Calculated properties

Crystal & Symmetry & Case & Theory & Remark & Result \\
\hline
In₂Ti₂O₇ & C2/m, No. 12 & S substituting for O (2-fold site), 1 in every 21 substituted & SOGGA11 & doubtful: it includes the strain energy of another functional's geometry & substitutional energy 3.43 eV \\
Ba3Sr3Ir3AlGa2 & Cm & - & DFT-HSE06 & - & formation energy per atom -0.45 eV per atom \\
Sr₄Mg₃ & Cmmm, No. 65 & Li substituting for Mg, 1 in every 12 substituted & vdW-DF-C09 & doubtful: it includes the strain energy of another functional's geometry & substitutional energy 0.16 eV \\
NbVFe₂ & P4/mmm, No. 123 & (110) slab, 5.9 Å thick & DFT (LDA) & doubtful: it includes the strain energy of another functional's geometry & surface energy σ 3.28 J/m2 \\
TaMo & Pmmm, No. 47 & (110) slab, 11.7 Å thick & DFT-HSE06 & - & calculated band gap E_g 0.00 eV \\
CuAl₂Se₃I & Cm, No. 8 & - & DFT-HSE06 & - & V/N 25.7 Å³ per atom \\
MgLa₂Zn & P4/mmm, No. 123 & - & DFT-HSE06 & doubtful: it includes the strain energy of another functional's geometry & formation energy per atom -0.26 eV per atom \\
zinc-blende scandium nitride & F4̄3m, No. 216 & - & DFT (LDA) & - & modulus of rigidity (Hill average) 45.82 GPa; VRH Young's modulus 125.4 GPa; C11 189.8 GPa; C12 143.7 GPa; C44 72.32 GPa; polycrystalline Poisson's ratio ν (Hill average) 0.369 \\